Computed values

PBE gives zinc-blende ZnO a calculated band gap of 0.62 eV. In the lab, it shows a band gap of 3.27 eV (zinc blende).

PBEsol gives the (010) facet of Cu2ClBr [No. 26] (t_film = 19.9 Å) a surface energy of -0.09 J/m2.

MACE-MPA-0 (machine-learned potential) gives Ta5NbC3 [No. 8] a shear modulus (Hill average) of 113.1 GPa, a Young's modulus (Hill average) of 299.7 GPa, a highest zone-centre vibration of the computed cell of 627.1 cm⁻¹, a Poisson's ratio (Hill average) of 0.325, a longitudinal speed of sound in a polycrystal of 5.651 km/s and a transverse speed of sound in a polycrystal of 2.875 km/s.

r2SCAN predicts that the (11-20) facet of In3P2As [No. 156] (t_film = 4.3 Å) has a surface energy of 0.54 J/m2.

MACE-MPA-0 (machine-learned potential) gives the point defect O_i^× in Ag9Ga2Sn [No. 147] (36-atom simulation cell, with respect to the elemental phases) a formation energy of -0.91 eV.

PBEsol gives ScCoSn [No. 69] (remark: without LO-TO splitting) a highest zone-center phonon frequency of 242 cm-1.

HSE06 gives TiCo5In2N2 [No. 139] a calculated band gap of 0.00 eV.

r2SCAN predicts that the (11-20) facet of ScAlN2 [No. 160] (t_film = 6.6 Å) has a mean distance to the nearest neighbour of 1.894 Å, a distance between the film's outermost nuclei of 5.137 Å and a shortest distance between two atoms of 1.812 Å.